Computed values

Compound & Symmetry & Case & lab value & Functional & Result \\
\hline
Ca$_4$AsI$_5$ & C2/m, no. 12 & - & - & HSE06 & magnetization M 0.0 Bohr magnetons per atom \\
AlNbBr8 & Cmcm & Si on Al's site & - & the study of a defect in HSE06 (with r2SCAN+rVV10's lattice and size correction) & deepest defect transition level measured from the nearer of the VBM and CBM (HSE06) 0.76 eV; dopant donor level below the CBM (HSE06) 0.76 eV \\
YAsS & Pnma, no. 62 & - & - & r2SCAN & ρ 5.21 g/cm^3; energy relative to the most stable decomposition products -57 meV/atom; energy of cohesion 5.11 eV atom⁻¹; electronic DOS g(E$_F$) 0.01 per eV per atom \\
SrCu16Fe7Sn8Se32 & I-42m & - & - & r2SCAN & magnetization M 0.0 Bohr magnetons per atom \\
chalcopyrite CuAlS$_2$ & - & - & electron mass 0.12 m_e (single crystal, exciton reflectivity analysis) & r2SCAN, without spin-orbit coupling, over all directions & electron effective mass 0.40 m_e \\
Tl$_4$PbTe$_3$(110) surface & I4/mcm, no. 140 & - & - & r2SCAN & surface energy 0.2 J/m² \\
MgGa$_2$SiN$_4$ & Pmn2$_1$, no. 31 & - & - & HSE06+D3 & calculated VBM–CBM gap 4.7 eV \\
Ga$_4$SbP$_3$ & I$\bar{4}$2m, no. 121 & - & - & r2SCAN+rVV10 & shear modulus 51 GPa; E-modulus 125 GPa \\
NaFe$_3$O$_5$ & Cmcm, no. 63 & - & - & r2SCAN+U & magnetization M 0.0 Bohr magnetons per atom \\
Mg$_4$(CN$_2$)N$_2$ & Pnma, no. 62 & - & - & evGW0 from r2SCAN & evGW0 direct band gap 4.07 eV \\
NbSiO$_4$ & Pmmn, no. 59 & - & - & r2SCAN & ρ 4.43 g/cm^3; energy relative to the most stable decomposition products 90 meV/atom; energy of cohesion 6.56 eV atom⁻¹ \\
Mo$_3$N$_2$ & R$\bar{3}$m, no. 166 & - & - & PBEsol & B$_0$ 347 GPa \\